Computed values

When a H–F defect pair (H_i–F_O) in alpha-quartz SiO2 in P3221 (net spin 1 μB at charge +1 and 0 μB at charge 0) is calculated with r2SCAN + one-dimensional multiphonon theory with HSE06 coupling (remark: one charge is never the lowest (negative U); one vibration describes it poorly; other routes probably dominate; such values missed their lab check badly, and real capture can be far faster), the direct multiphonon capture cross-section at 300 K (electron capture at charge +1) is 6.8e-22 cm².

We ran LAK on r2SCAN geometries on an O atom (bonded to 1 Ga and 3 Zn; 3.43 Å from the defect) at interstitial H (charge -1; as H on metal; nearest metals Zn at 1.6 Å, Ga at 2.9 Å, Zn at 3.0 Å, Zn at 3.2 Å and Ga at 3.4 Å) in amorphous ternary oxide containing gallium and zinc in a mole ratio of 1 to 2 (remark: such values missed their lab check; a learned potential made the glass; usually not the lowest form at this charge) and found that its quadrupole coupling C_Q of ¹⁷O is 2.64 MHz.